MnBrCl in Pmm2 by r²SCAN+rVV10 -> density 3.40 g/cm³, cohesive energy 3.45 eV/atom
InPb2Br5 in I4/mcm by r²SCAN+rVV10 -> density 6.31 g/cm³, energy above competing phases 7 meV/atom, cohesive energy 3.01 eV/atom
ZnCu2Ni in P4/mmm by PBE -> density 8.68 g/cm³, energy above competing phases 2 meV/atom, cohesive energy 3.35 eV/atom, states at Fermi level 0.27 per eV per atom
calcite (calcium carbonate) by r²SCAN -> density 2.71 g/cm³, energy above competing phases -223 meV/atom, cohesive energy 6.08 eV/atom; vs expt.: density 2.71 g/cm³ (calcite, at STP), cohesive energy 2849.3 kJ/mol (298 K, standard enthalpy of atomisation)
MoH2 (molybdenum dihydride) in Fm-3m by r²SCAN+rVV10 -> density 7.72 g/cm³, cohesive energy 3.50 eV/atom, states at Fermi level 0.38 per eV per atom
AlLaSi in I4_1md by r²SCAN -> density 4.68 g/cm³, energy above competing phases -56 meV/atom, cohesive energy 4.81 eV/atom, states at Fermi level 0.11 per eV per atom
Pd2RbP2 in I4/mmm by r²SCAN -> density 5.25 g/cm³, energy above competing phases 76 meV/atom, cohesive energy 3.65 eV/atom, states at Fermi level 0.43 per eV per atom
ZrMgN2 in I4_1/amd by r²SCAN -> density 5.21 g/cm³, energy above competing phases -112 meV/atom, cohesive energy 5.85 eV/atom
α-gallium orthophosphate by r²SCAN -> density 3.55 g/cm³, energy above competing phases -60 meV/atom, cohesive energy 5.24 eV/atom; vs expt.: density 3.54 g/cm³ (trigonal (quartz form), X-ray density)
NaAlF4 (sodium tetrafluoroaluminate) in C2 by r²SCAN -> density 2.57 g/cm³, cohesive energy 4.95 eV/atom
Ag2BaGe2 in I4/mmm by r²SCAN -> density 7.20 g/cm³, energy above competing phases 17 meV/atom, cohesive energy 3.47 eV/atom, states at Fermi level 0.35 per eV per atom
BaNa2CsH5 in C2 by r²SCAN -> density 2.90 g/cm³, energy above competing phases 30 meV/atom, cohesive energy 2.21 eV/atom